First-principles data

monoclinic YCuAg (C2/m)
functional: r²SCAN+rVV10
formation energy: -0.3 eV per atom

tetragonal Ca3BN3 (P4/mmm)
functional: DFT-PBEsol
formation energy: -1.2 eV per atom

orthorhombic ordered Mg0.25Cd0.75Se0.25Te0.75 (Pmm2)
functional: DFT-r2SCAN
formation energy: -0.8 eV per atom

orthorhombic TiVW2N2 (Imm2)
functional: r²SCAN+SOC
formation energy: -0.7 eV per atom

trigonal Ag3O (P-31m)
functional: DFT-r2SCAN
formation energy: -0.1 eV per atom

trigonal InGeSbS (P3m1)
functional: HSE06+D3(BJ)
formation energy: -0.3 eV per atom

WTi2Si6 (C222)
functional: SCAN
remark: doubtful: it includes the strain energy of another functional's geometry
formation energy: -0.4 eV per atom

VNb2TaC4 (Pmm2)
functional: DFT-r2SCAN
formation energy: -0.6 eV per atom